First-principles data

## In9Ga3SbSe11 in P-62m, hexagonal, mid pair
r2SCAN+D3(BJ) results
shortest distance between the two Sb atoms: 4.869 Å